r2SCAN+rVV10 predicts that the (001) surface of Ag2CdGeTe4 in I-4 (remark: may be polar) has a surface energy of 0.50 J/m^2.